Simulation summary

We ran r²SCAN on Na2Cu2TeSe (space group P-6m2) and found that its atomic volume is 22 Å3/atom. When CaTiF6 (space group R-3) is calculated with r2SCAN with spin–orbit coupling, the valence-band spin splitting is 0.00 meV, the linear spin-splitting coefficient for holes is 0.00 eV Å, the spin-orbit-induced spin splitting in the conduction band is 0.00 meV and the CB spin-splitting coefficient α is 0.00 eV Å. We ran r2SCAN+rVV10 shifted to the HSE06 gap on Li3TlTiS4 (space group P-43m) and found that its long-wavelength refractive index is 2.15, its optical permittivity ε_opt is 4.60, its 589 nm refractive index is 2.27, its Abbe value is 12, its absorption threshold for vertical transitions at α = 1 μm⁻¹ is 3.60 eV and its calculated absorption onset relative to the band gap is 0.00 eV. When ZrP2S8 (space group P-4n2) is calculated with r2SCAN+rVV10, the atomic volume is 25 Å3/atom. We ran r²SCAN on Sc2Ni2Sn3 (space group Cmcm) and found that its worst-axis ρ0λ is 26.8 ×10⁻¹⁶ Ω m². When LaAg2Zn10 (space group Fmmm) is calculated with r²SCAN, the reflection dip wavelength λ_dip is 660 nm and the dip reflectivity R_dip is 69 %. When Pd2RhSe6 (space group C2/m) is calculated with r2SCAN+rVV10, the Rh–Se nearest-neighbor distance is 2.47 Å and the Pd–Se nearest-neighbor distance is 2.48 Å. We ran r2SCAN+rVV10 on Sr4SnS5 (space group I4) and found that its electron effective mass in the ab plane is 0.42 m_e and its electron effective mass me* along the c direction is 0.56 m_e. We ran r²SCAN on YZr2Ni (space group P4mm) and found that its CIELAB lightness L* is 80, its a* is 2, its b* (CIELAB color) is 0.00 and its metric chroma C*ab is 2. We ran r²SCAN on YScRu (space group I4mm) and found that its energy width ΔE of the hyperbolic window is 0.15 eV and its average interband dielectric loss factor ε″ over the 800–2500 nm band is 28. We ran r2SCAN+rVV10 on C10H13Cl2NO4 (space group P-1) and found that its splitting of the top two valence bands is 0.09 eV. When Hf6CuIn2 (space group P-62m) is calculated with r²SCAN, the volume-normalized absorption cross section of a small nanosphere in water (400–700 nm) is 18 μm²/μm³ and the volume-normalized absorption cross section of a small nanosphere in water (700–1350 nm) is 5.8 μm²/μm³. When BaSr2Y2Cu2PtO10 (space group Cm) is calculated with r²SCAN, the energy above the convex hull is 14 meV atom⁻¹, the E_coh is 5.52 eV atom⁻¹, the ρ is 6.52 g/cm3 and the SOC-corrected formation energy is -2.425 eV atom⁻¹. When Nb5VSb2 (space group P-4m2) is calculated with r²SCAN, the DOS at EF with SOC is 0.37 per eV per atom. When Mg5NiAu6 (space group Immm) is calculated with r²SCAN, the imaginary part of the dielectric constant due to interband transitions at 3 eV is 6.1 and the imaginary part of the dielectric constant due to interband transitions at 5 eV is 2.8. When Ca3SbP (space group Cmcm) is calculated with HSE06, the calculated Eg is 1.1 eV. When Na3YI6 (space group C2) is calculated with r2SCAN+rVV10, the energy above the convex hull is 9 meV atom⁻¹, the E_coh is 3.17 eV atom⁻¹, the ρ is 4.08 g/cm3 and the SOC-corrected formation energy is -1.507 eV atom⁻¹. When MgPd6As2 (space group C2/m) is calculated with r²SCAN, the ε′(633 nm) is -7.1 and the imaginary part of the dielectric constant at a wavelength of 633 nm is 16. When InPu2Cl6 (space group P-31m) is calculated with r2SCAN+rVV10, the Pu–Cl nearest-neighbor distance is 2.79 Å and the In–Cl nearest-neighbor distance is 3.14 Å. When the 237Np Mössbauer spectrum of Np2OF8 (space group Immm) is calculated with r2SCAN+rVV10, the Np isomer shift relative to NpAl2 is -35 mm/s. When CrPoBr (space group P3m1) is calculated with r2SCAN+rVV10, the electron DOS effective mass is 1.4 m_e, the conduction band effective density of states Nc at room temperature is 4.2e+19 cm⁻³, the E(next same-spin CB) − E(lowest CB) is 0.46 eV, the spin splitting between the conduction band edges is 1.29 eV, the effective mass of holes is 0.63 m_e and the density-of-states mass md* for holes is 1.0 m_e. We ran r²SCAN on ScHfSe3 (space group C2/m) and found that its CIELAB lightness L* is 56, its a* is -4, its b* (CIELAB color) is -11 and its metric chroma C*ab is 12. When C8H8CdN4S2 (space group C2/c) is calculated with r2SCAN+rVV10, the Vzz at the Cd nucleus is -4.37 ×10²¹ V/m², the (Vxx − Vyy)/Vzz at the Cd site is 0.35, the Vzz at the S nucleus is 21.1 ×10²¹ V/m², the (Vxx − Vyy)/Vzz at the S site is 0.26, the magnitude of the S quadrupole coupling constant is 35.4 MHz and the maximum sulfur nuclear quadrupole resonance (NQR) frequency is 17.9 MHz. We ran r2SCAN shifted to the HSE06 gap on CuZn(SO4)2 (space group P21/c) and found that its n(589 nm) for E ⊥ bc is 1.68, its refractive index nb at 589 nm is 1.74 and its refractive index along the c axis at 589 nm is 1.78.